Simulation summary

Crystal, Space group, System, Functional, Remark, Result
SrMgZn2Si2, P-3m1, "(11-20) surface, 8.4 Å film", WC, doubtful: it includes the strain energy of another functional's geometry, surface energy σ 0.86 J/m²
monoclinic Ga6Al4P8SbAs, Pm, -, DFT (r2SCAN), -, hole effective mass m_h* harmonically averaged over directions 0.245 mₑ; mixing energy relative to Ga3Al2P4As and Ga3Al2P4Sb in the R3m structure 1.099 meV per atom
monoclinic Zr2Sn4S5ClSe6, Cm, far configuration, HSE06+D3(BJ), -, calculated largest energy gap near the Fermi level 0.770 eV; calculated occupied-unoccupied gap 0.000 eV
keatite (SiO2), P43212, "Al substituting for Si (site 1 of 2), 1 in 12", revTPSS, doubtful: it includes the strain energy of another functional's geometry, substitution energy 2.54 eV
trigonal Cd2HgSSe2, P3m1, "(11-20)-oriented surface, t_film = 10.6 Å", vdW-DF-cx, doubtful: it includes the strain energy of another functional's geometry, surface energy σ 0.39 J/m²
Ir2AuZn4, Cmmm, "Cd substituting for Zn (11-fold site), 1 in 16", DFT-PBEsol, -, electronic density of states near the Fermi level (within about 0.4 eV) 0.313 states/eV per atom
PdAg, P-6m2, "(11-20) surface, 8.4 Å film", hybrid DFT (HSE06), -, calculated band gap 0.00 eV
tetragonal La3Fe2B2N3, I4/mmm, "(100)-oriented surface, t_film = 3.6 Å", PBEsol+DMFT, -, largest long-lived d-shell local moment in the paramagnetic state 3.358 μB; largest instantaneous d-electron local moment 3.522 μB